Crystal & Space group & Functional & Result \\
\hline
Sn2NF(010) surface & Pccm & r2SCAN+rVV10 & surface energy 0.28 J/m^2 \\
Ba3ScZr2O8F & P4mm & HSE06 & computed band gap 4.22 eV \\